Simulation summary

BaTiO3(100) [P4mm] on top of CoAl2O4(100) [Fd-3m] by r2SCAN+rVV10 => work of interfacial separation 2.31 J/m², shortest nearest-neighbor distance across the interface 1.76 Å, interface dipole 0.0166 eV
ThTe(110) [Pm-3m] on top of Cu(111) [Fm-3m], fit 2 by r2SCAN+rVV10 => work of interfacial separation 2.25 J/m², shortest nearest-neighbor distance across the interface 2.69 Å, CPD -2.31 eV
MgF2(101) [P42/mnm] on top of MoSe2(0001) [P63/mmc] by r2SCAN+rVV10 => work of interfacial separation 0.279 J/m², shortest nearest-neighbor distance across the interface 3.08 Å, interface dipole 0.0379 eV
Pt(111) [Fm-3m] on top of Rb2Te(111) [Fm-3m], fit 2 by r2SCAN+rVV10 (remark: this method failed a lab check: work of separation) => work of interfacial separation 1.16 J/m²
Li3As(0001) [P63/mmc] on top of BiVO4(010) [C2/c] by r2SCAN+rVV10 => work of interfacial separation 0.935 J/m², shortest nearest-neighbor distance across the interface 1.84 Å, interface dipole -2.12 eV
SrTiO3(100) [Pm-3m] on top of LaN(100) [Fm-3m] by r2SCAN+rVV10 => work of interfacial separation 3.33 J/m², shortest nearest-neighbor distance across the interface 2.04 Å, interface dipole 2.25 eV
Ir(111)/ZrO2-terminated BaZrO3(001) by r2SCAN+rVV10 (remark: this method failed a lab check: a work of adhesion's change between two substrates) => work of separation (WoS) 1.32 J/m², W_adh (upper limit 2 × metal surface energy) 1.32 J/m², wetting angle θ 123 °
CoAl(100) [Pm-3m] on top of TiSi(210) [Pnma] by r2SCAN+rVV10 => work of interfacial separation 5.20 J/m², shortest nearest-neighbor distance across the interface 2.06 Å, CPD 0.0137 eV
Fm-3m CsH(111) on I4/mmm Bi2O2Se(101) by r2SCAN+rVV10 => work of interfacial separation 0.653 J/m², shortest nearest-neighbor distance across the interface 2.14 Å, interface dipole -3.09 eV
Sn(100) [I41/amd] on top of Sr(0001) [P63/mmc] by r2SCAN+rVV10 => work of interfacial separation 1.56 J/m², shortest nearest-neighbor distance across the interface 3.19 Å, CPD 1.36 eV
Au(111) [Fm-3m] on top of PtSb(10-10) [P63/mmc], fit 4 by r2SCAN+rVV10 => work of interfacial separation 1.42 J/m², shortest nearest-neighbor distance across the interface 2.62 Å, CPD 0.593 eV
SiO2(110) [I-42d] on top of HfO2(100) [Pca21] by r2SCAN+rVV10 => work of interfacial separation 3.22 J/m², shortest nearest-neighbor distance across the interface 1.64 Å, interface dipole 1.32 eV
Ta(110)/KBr(001) by r2SCAN+rVV10 (remark: this method failed a lab check: a work of adhesion's change between two substrates) => work of separation (WoS) 0.440 J/m², W_adh (upper limit 2 × metal surface energy) 0.442 J/m², wetting angle θ 148 °
Ag2BaSnS4(001) [I222] on top of CaMoO4(112) [I41/a] by r2SCAN+rVV10 => work of interfacial separation 0.765 J/m², shortest nearest-neighbor distance across the interface 2.73 Å, interface dipole 0.344 eV
Na(110) [Im-3m] on top of Cr(110) [Im-3m] by r2SCAN+rVV10 => work of interfacial separation 1.53 J/m², shortest nearest-neighbor distance across the interface 2.97 Å, CPD -1.81 eV
AlF3(10-14) [R-3c] on top of PbTiO3(110) [Pm-3m] by r2SCAN+rVV10 => work of interfacial separation 1.17 J/m², shortest nearest-neighbor distance across the interface 1.77 Å, interface dipole 4.73 eV